Calculated properties

Task: estimate the rev-vdW-DF2 result for cyclo[CCCHCHCHCH] adsorbed on Mo(321).
Answer: shortest bond from adsorbate C to surface Mo 2.18 Å and longest C-C bond length within the adsorbate 1.48 Å